| compound | space group | system | theory | remark | electron affinity [eV] |
|---|---|---|---|---|---|
| MgSeO4 | I-4 | (100) surface, 5.4 Å film | DFT-LDA | - | 4.63 |
| MgSnCoF6 | P312, No. 149 | (11-20) surface plane, 10.6 Å thick layer | GGA-PBEsol | - | 4.72 |
| BiSeBr (bismuth selenobromide) | P3m1, No. 156 | nanosheet, 1-layer | HLE17 | doubtful | 5.54 |
| ZrP2O7 | Pnnm | (001) surface, 8.2 Å film | r2SCAN+rVV10 | - | 5.23 |
| SrCrMn2F8 | Cmmm | (010) surface, 11.1 Å film | HSE | not the ground state | 2.44 |
| PbCO2Cl | C2/m | (110) surface, 16.6 Å film | DFT-LDA | - | 3.81 |
| Cs2ThI6 | P-3m1, No. 164 | (10-10) surface plane, 14.5 Å thick layer | HSE | - | 2.13 |
| HgGe2S2 | R-3m | (11-20) surface, 3.6 Å film | GGA-PBEsol | - | 4.67 |
| CsCeS2 | R-3m | (11-20) surface, 4.2 Å film | vdW-DF-cx+SOC | - | 2.43 |
| Fr2AsOF5 | I4mm | (100) surface, 6.4 Å film | r²SCAN | - | 1.84 |
| BaSr2Mg2In2 | R-3m, No. 166 | (11-20) surface plane, 5.2 Å thick layer | AM05 | - | 1.66 |
| PbHfO3 (lead hafnate) | P2_1/m, No. 11 | (010) surface plane, 5.1 Å thick layer | r²SCAN | - | 2.09 |